{"formula": "a free-standing (-111) film of 6 cation layers cut from monoclinic (P21/c) HfO2", "case": "with 2 H2O taken up on each face, doped with 2 Al for Hf and 1 O vacancy per 44 Å² cell, dopants in the middle layers", "xc": "one-shot HSE06 on r²SCAN+rVV10 orbitals and geometries", "remark": "not checked against measurements", "energy to dissolve Al from α-alumina, with the displaced host cations forming monoclinic HfO2 [eV per Al]": 1.438}